DFT results

triclinic C₁₄H₂₆MnO₂₀S₂ [P1̄]; r2SCAN+SOC; magnetocrystalline anisotropy constant 0.0040 MJ/m³; magnetic anisotropy energy (MAE) 0.014 meV per magnetic atom
orthorhombic Fe₅Co₆Ir [Cmmm]; r2SCAN+SOC; magnetocrystalline anisotropy constant 0.022 MJ/m³; magnetic anisotropy energy (MAE) 0.0018 meV per magnetic atom
orthorhombic RhPd₁₄Ag [Amm2]; r2SCAN+SOC; magnetocrystalline anisotropy constant 0.18 MJ/m³; magnetic anisotropy energy (MAE) 0.27 meV per magnetic atom
Heusler Fe₂CrAl; r2SCAN+SOC; magnetocrystalline anisotropy constant 0.39 MJ/m³; magnetic anisotropy energy (MAE) 0.039 meV per magnetic atom
tetragonal Zr₄FePt [P4/mcc]; r2SCAN+SOC; magnetocrystalline anisotropy constant -0.34 MJ/m³; magnetic anisotropy energy (MAE) -0.25 meV per magnetic atom
monoclinic MnPd₄Au [C2/m]; r2SCAN+SOC; magnetocrystalline anisotropy constant 0.027 MJ/m³; magnetic anisotropy energy (MAE) 0.016 meV per magnetic atom
tetragonal Nb₂VCo₉ [P4/mmm]; r2SCAN+SOC; magnetocrystalline anisotropy constant -0.20 MJ/m³; magnetic anisotropy energy (MAE) -0.018 meV per magnetic atom
SrFeAuP [P4/nmm]; r2SCAN+SOC; magnetocrystalline anisotropy constant 0.24 MJ/m³; magnetic anisotropy energy (MAE) 0.12 meV per magnetic atom
tetragonal Nb₅VRh₂ [P4̄m2]; r2SCAN+SOC; magnetocrystalline anisotropy constant -0.11 MJ/m³; magnetic anisotropy energy (MAE) -0.087 meV per magnetic atom
hexagonal ZrMn₃B₂ [P6/mmm]; r2SCAN+SOC; magnetocrystalline anisotropy constant 0.12 MJ/m³; magnetic anisotropy energy (MAE) 0.017 meV per magnetic atom; μ₀H_a 0.30 T; dimensionless magnetic hardness (κ) 0.39; upper limit of the energy product 165 kJ/m³
hexagonal Sc₂Co₃Al [P6₃/mmc]; r2SCAN+SOC; magnetocrystalline anisotropy constant 0.20 MJ/m³; magnetic anisotropy energy (MAE) 0.037 meV per magnetic atom; μ₀H_a 1.1 T; dimensionless magnetic hardness (κ) 1.06; upper limit of the energy product 45 kJ/m³
rhombohedral Cu₂TcBr₆ [R3̄]; r2SCAN+SOC; magnetocrystalline anisotropy constant 0.042 MJ/m³; magnetic anisotropy energy (MAE) 0.059 meV per magnetic atom
hexagonal Ni₂RhCu₆ [P6̄m2]; r2SCAN+SOC; magnetocrystalline anisotropy constant 0.43 MJ/m³; magnetic anisotropy energy (MAE) 0.094 meV per magnetic atom
monoclinic Mn₅C₂ [C2/c]; r2SCAN+SOC; magnetocrystalline anisotropy constant 0.094 MJ/m³; magnetic anisotropy energy (MAE) 0.0085 meV per magnetic atom; μ₀H_a 1.2 T; dimensionless magnetic hardness (κ) 1.69; upper limit of the energy product 8 kJ/m³
orthorhombic Fe₃Pt₅ [Cmmm]; r2SCAN+SOC; magnetocrystalline anisotropy constant 1.06 MJ/m³; magnetic anisotropy energy (MAE) 0.25 meV per magnetic atom
tetragonal MoFeIr₆ [P4/mmm]; r2SCAN+SOC; magnetocrystalline anisotropy constant 1.92 MJ/m³; magnetic anisotropy energy (MAE) 1.4 meV per magnetic atom
orthorhombic MnAsS [Pmn2₁]; r2SCAN+SOC; magnetocrystalline anisotropy constant 0.0079 MJ/m³; magnetic anisotropy energy (MAE) 0.0028 meV per magnetic atom
Co4Ir5 [Immm]; r2SCAN+SOC; magnetocrystalline anisotropy constant 1.14 MJ/m³; magnetic anisotropy energy (MAE) 0.21 meV per magnetic atom
Mn5Fe5Si6 [Amm2]; r2SCAN+SOC; magnetocrystalline anisotropy constant 0.091 MJ/m³; magnetic anisotropy energy (MAE) 0.011 meV per magnetic atom; μ₀H_a 0.16 T; upper limit of the energy product 161 kJ/m³
orthorhombic Mn₅Rh₆As [Immm]; r2SCAN+SOC; magnetocrystalline anisotropy constant 0.10 MJ/m³; magnetic anisotropy energy (MAE) 0.022 meV per magnetic atom
orthorhombic Ti₅NbAl₆ [Immm]; r2SCAN+SOC; magnetocrystalline anisotropy constant 0.0016 MJ/m³; magnetic anisotropy energy (MAE) 0.0004 meV per magnetic atom
LaTaVGe2 [I-4m2]; r2SCAN+SOC; magnetocrystalline anisotropy constant 0.59 MJ/m³; magnetic anisotropy energy (MAE) 0.37 meV per magnetic atom
orthorhombic VRu₃P₂ [Pmc2₁]; r2SCAN+SOC; magnetocrystalline anisotropy constant 0.12 MJ/m³; magnetic anisotropy energy (MAE) 0.057 meV per magnetic atom
tetragonal Sc₃Co₂Ag [P4/mmm]; r2SCAN+SOC; magnetocrystalline anisotropy constant -0.030 MJ/m³; magnetic anisotropy energy (MAE) -0.0097 meV per magnetic atom